According to HSE06 hybrid DFT, weberite-type Gd3NbO7 in C2221, No. 20 (at 10 GPa) has a computed electronic band gap of 4.09 eV. According to HSE06+D3, CaAgTeI in R-3m, No. 166 has a computed electronic band gap of 2.77 eV.